Q: What does HSE06 hybrid DFT give for HfRhGe [Pnma] (r2SCAN structure, axes b < a < c)?
A: The specific Sharvin conductance, (001) plane is 0.474 ×10¹⁵ S/m², the specific Sharvin conductance, (100) plane is 0.373 ×10¹⁵ S/m², the specific Sharvin conductance, (010) plane is 0.461 ×10¹⁵ S/m², the specific Sharvin conductance, (110) plane is 0.443 ×10¹⁵ S/m², the specific Sharvin conductance, (101) plane is 0.437 ×10¹⁵ S/m² and the specific Sharvin conductance, (011) plane is 0.479 ×10¹⁵ S/m².